Simulation summary

formula  symmetry  case  theory  result
PH2F3  Cmcm  at 0.5 GPa  HSE06+D3  calculated energy band gap 8.49 eV
YTlSTe  R3m  -  r²SCAN  ρ_calc 6.092 g/cm^3; average distance from each atom to its closest neighbor 2.971 Å; a 4.221 Å; c-axis lattice parameter 24.00 Å; Tl-site bond length averaged over the 7 nearest neighbours 3.484 Å